At the DFT (r2SCAN) level, Hf2InC (R3m) shows a D(E) averaged from about 0.2 eV below to about 0.2 eV above EF of 0.227 states/eV per atom and a ⟨vF⟩ of 6.647 10⁵ m/s.
At the r²SCAN+SOC level, SrMgNiGa (R3m) shows a D(E) averaged from about 0.2 eV below to about 0.2 eV above EF of 0.511 states/eV per atom and a ⟨vF⟩ of 5.312 10⁵ m/s.